tetragonal Gd2PtAl4Si2 (space group I4/mmm)
functional: PET-OMat-S (machine-learned potential)
K_0: 93 GPa

tetragonal MgCo2Sn (space group P4/mmm)
functional: DFT-r2SCAN
K_0: 145 GPa

tetragonal La2Zn5In3 (space group P-4m2)
functional: DFT-r2SCAN
K_0: 68 GPa

cubic ordered Hf0.5Ti0.5Br3 (space group Fm-3m)
functional: DFT-PBEsol
remark: not the ground state
K_0: 37 GPa